Computed values

r²SCAN gives a neutral O vacancy in SrLa3Cr2Ru2O12 (P1) (O-rich) an E_form of 4.33 eV.
PBEsol predicts that CsZn4SbTe3O16 (P-1, No. 2) has a total magnetic moment per atom of 0.00 μB/atom.
r2SCAN+rVV10 predicts that the neutral Pb vacancy (V(Pb)) in rock salt lead monoselenide (Fm-3m, No. 225) has a net magnetic moment of the vacancy supercell relative to the pristine supercell of 0.00 μB.
HSE06 gives LiCaAs (P4/nmm, No. 129) a calculated energy gap of 1.68 eV.
r²SCAN gives Ni4Al3Si (P-3m1, No. 164) a formation energy per atom of -0.56 eV/atom.
r2SCAN0 gives Ba16InZr3O24 (P1) (remark: the magnetic order is undecided) a maximum local moment m_max of 0.84 μB and a volume magnetization μ_0M of 0.01 T.
PBEsol gives the (1 0 -1) facet of La4Cu2Te3 (C2/m, No. 12) an E_surf of 0.66 J/m².
r²SCAN predicts that CrFe3As4 (P-42m, No. 111) (remark: the magnetic order is undecided) has a total magnetic moment per atom of 0.75 μB/atom.
r²SCAN predicts that BaSrPb2O6 (Pmn2_1, No. 31) has a shear modulus of 55 GPa and a modulus of elasticity of 144 GPa.
HSE06 gives AuAlTe2 (I-42d, No. 122) a calculated E_g^dir of 1.13 eV and a calculated band gap with SOC of 0.95 eV.
r²SCAN predicts that the (11-20) facet of SrLaIn2As3 (P3m1, No. 156) has an adsorption energy of intact NH3 (r²SCAN) of -0.94 eV.
HSE06 with spin-orbit coupling predicts that LuTa3O9 (P21/m) has a HSE06+SOC band gap of 4.96 eV, a valence-band-edge spin splitting calculated with HSE06 of 0.000 meV, a linear spin-splitting coefficient at the valence band maximum (HSE06) of 0.00 eV Å, a Rashba contribution to the spin texture at the valence band edge (HSE06) of 0.00 %, a HSE06 spin splitting at the conduction band minimum of 0.000 meV and a HSE06 linear spin-splitting constant α_CBM of 0.00 eV Å.
HSE06 predicts that AgCuReCl6 (P2_1, No. 4) has a calculated E_g^dir of 2.33 eV and a calculated band gap with SOC of 2.17 eV.
r2SCAN+rVV10 gives Tl4Y7UCl28 (P1, No. 1) a formation energy per atom of -2.39 eV/atom.
HSE06, as a correction to r2SCAN predicts that the (001) surface of RaGe2O5 (Cmce) has a HSE06 ionization potential of the most stable surface of 5.44 eV and a depth of the HSE06 conduction band minimum below the vacuum level of 1.66 eV.
r²SCAN gives Al5GeSe4 (P-3m1) a shear modulus of 13 GPa and a modulus of elasticity of 32 GPa.